With RPBE//rev-vdW-DF2, we obtain for the reaction Ta(HN(CH3)2)(N(CH3)2)N* → Ta(N(CH3)2)N* + HN(CH3)2* on N-terminated ε-TaN(10-11) an Ea from the adsorbed reactant of 0.77 eV.